Within r2SCAN, Ni solute atom at the [001] symmetric tilt Σ5 (310) grain boundary in face-centred cubic Rh (solute on the roomiest Rh site, 0.91 nm² of boundary per solute atom) (remark: this method missed its lab check) is found to have an E_seg relative to a substitutional site in bulk Rh (negative if bound) of 0.09 eV.